crystal, system, theory, remark, result
Si(111) with a single hydrogen atom chemisorbed on each first-layer silicon atom, "etch step (*Si)GeBr3 + HF(g) + H2O(g) → *SiH + GeBr3F(g) + H2O(g) (HF breaking the last Ge-Si back bond, with H2O as the proton's relay), simulation cell of 1.15 nm²", transition-state theory on HSE06-D3(BJ)//r²SCAN+rVV10, r2SCAN+rVV10 missed its lab check on barriers, log10(k/s⁻¹) for barrier crossing from the adsorbed state at 25 °C -38.4; log10(k/s⁻¹) for barrier crossing from the adsorbed state at 250 °C -17.3; log10(k/s⁻¹) for barrier crossing from the adsorbed state at 600 °C -6.0
hydrogen-covered silicon (111) surface, "reaction H* + H* → H2(g) (recombinative desorption) at two neighbouring top atoms (Si-H and Ge-H), A = 1.15 nm² per surface cell", transition-state theory on r²SCAN+rVV10, this method missed its lab check on barriers, log10 of the rate constant in s⁻¹ at 400 °C -1.7; log10 of the rate constant in s⁻¹ at 600 °C 1.9; log10 of the rate constant in s⁻¹ at 800 °C 4.2; log10 of the rate constant in s⁻¹ at 1000 °C 5.7